HSE06 ΔSCF on r2SCAN+rVV10 geometries gives a surface Al atom (bonded to 5 O, and to F of the adsorbate; 1.3 Å below the adsorbate-free surface's top heavy atom) beside reacted PF5 (split into F4HOP (with OH from the slab, with no bond to the surface) and F (on Al)) on hydroxyl-terminated α-Al2O3(0001) at a bridging OH coverage of 15.3 nm⁻² (adsorbed at a surface density of 0.73 × 10¹⁴ per cm²) (remark: its lab check passed, but had no case like this; its calibration, in a metal, may not carry over; other products may be lower) a core-level Al 2p3/2 binding energy (from the vacuum level of the adsorbate-free surface, calibrated to one measured line) of 77.96 eV.